Computed values

Si₀.₅Ge₀.₅(100)-2×1 with one H per dimer atom, post-adsorption of 3.3 HCl/nm², surface area of 1.23 nm² per cell by r²SCAN+rVV10 (remark: a rebuilt layer, which a real surface needn't reach; one random arrangement of the alloy) -> broken backbonds per supercell 5
hydroxylated monoclinic ZrO2(001), with 7.5 bridging OH per nm², after replacing 7.5 OH per nm² by Cl, 1.07 nm² cell by r²SCAN+rVV10 -> broken backbonds per supercell 0